At the r2SCAN level, CdSn2Te3 in I4/mmm shows a ΔHf of -0.30 eV/atom.
According to MS0, tetragonal Mn2Fe4SiGe in P4/mmm (remark: doubtful: it includes the strain energy of another functional's geometry) has a ΔHf of -0.24 eV/atom.